interstitial Ir in amorphous La$_2$Hf$_2$O$_7$, q = +1, mean over supercells by DD-PBE0 on r²SCAN geometries (remark: not checked against measurements; a learned potential made the glass; a lower path may be missing) → ΔE‡ for 10 Å migration from the lowest-energy site 2.76 eV
α-quartz SiO2 (P3221), F on O's site next to S on O's site, net spin 1 μB at charge 0 and 0 μB at charge -1, in a metastable form at charge 0 by DD-r²SCAN (remark: it has rearranged away from the named sites; one charge is never the lowest (negative U); such values missed their lab check) → relaxation energy in charge state 0, from the equilibrium geometry of charge state -1 2.06 eV, relaxation energy in charge state -1, from the equilibrium geometry of charge state 0 3.56 eV
a parallel bilayer of GaS in AbbA BccB stacking, under a vertical pressure of 1 GPa, sites lettered from the bottom, anions in capitals by HSE06-D3(BJ) on r²SCAN+rVV10 geometries (remark: not checked against measurements) → electrostatic potential step Δφ across the slab (vacuum above minus below) -11.2 mV
clean cobalt (0001) surface, ordered monolayer of the carboxylic acid C12H22O2 (R-COOH → RCOO* + ½ H2, R = undec-10-enyl), 4.76 × 10¹⁴ molecules/cm², 1 per cell by BEEF-vdW on rev-vdW-DF2 geometries (remark: not checked against measurements) → average reaction energy per adsorbate (uncoated surface and gas as reference, negative = favourable) -1.44 eV, work function of the bare surface 5.14 eV
monoclinic HfO$_2$, calcium-tantalum pair (Ca$_{Hf}$–Ta$_{Hf}$), charge 0, spin 1/2, about C1 symmetry, nucleus: Ca with 7 O at 2.25 to 2.37 Å, part of the defect, 2.35 Å from the atom with the most spin by r²SCAN on HSE06 geometries (remark: this charge is never the stable one; the isotropic part lacks core polarization) → isotropic ⁴³Ca hyperfine coupling a -9.36 MHz, anisotropic ⁴³Ca hyperfine constant b (A∥ = a + 2b) -2.58 MHz
SiHCl$_3$(ads) → SiCl$_3$(ads) + H(ads) on WSi$_2$(112) (tetragonal, Si termination, Cl precoverage 8.0 nm⁻²), surface cell area 1.24 nm² by harmonic transition-state theory on optB88-vdW//rev-vdW-DF2 (remark: the same calculation in rev-vdW-DF2 missed its lab check on clean surfaces' barriers; the surface itself rearranges; the layer rearranges into a lower form than its reference; counts from the reactant's rearranged layer; the top may be too high, as its layer is in a higher form than the reactant's; may include a further rebuilding of the surface; may be too fast, as any rise to the separated fragments isn't counted) → base-10 logarithm of the forward reaction rate constant in s⁻¹ at 200 °C -21.4, base-10 logarithm of the forward reaction rate constant in s⁻¹ at 300 °C -15.6, base-10 logarithm of the forward reaction rate constant in s⁻¹ at 400 °C -11.5
neutral complex [Ba(NO$_3$)(OH)(H$_2$O)$_7$] in water, roughly tricapped trigonal prismatic, singlet, ligand bound by 1 O; ligand, in any protonation state: nitrate by ωB97M-V/SMD//B3LYP-D4 with no outer waters → Ba–O(ligand) WBI 0.06, Ba–H₂O Wiberg bond order (highest value) 0.04
SiO$_2$/Si$_{0.75}$Ge$_{0.25}$(001) interface with the Si$_{0.75}$Ge$_{0.25}$ strained to Si, Si dangling bond (backed by two Si and one Ge, a model of the Pb1 centre) near the interface, 1.0 Å into the Si0.75Ge0.25 from interface 1, total charge 0, reaction: Si-Cl + H2O → Si-OH + HCl by r²SCAN+rVV10 (remark: one path at one site in one model; an end point may not be fully relaxed; not checked against measurements) → forward energy barrier 1.14 eV, activation energy of the reverse reaction 0.65 eV, reaction energy (negative = exothermic) 0.49 eV